Simulation summary

When AsCl5 (P21/c) is calculated with PBE+D3(BJ) (remark: doubtful), the harmonic average of the effective mass of holes over crystal directions is 3.743 m0.